Computed values

[HSE06 ΔSCF on r2SCAN geometries] diamond cubic elemental silicon (space group Fd3̄m), defect pair of a substitutional antimony dopant and a substitutional indium dopant, charge 0, atom: Sb with 3 Si at 2.53 Å and 1 In at 2.74 Å, part of the defect (remark: such values missed their lab check, which had only other elements; one k-point can split like atoms by about 0.3 eV): Sb 3d XPS chemical shift vs. Sb on the Si site (q = +1) = -0.74 eV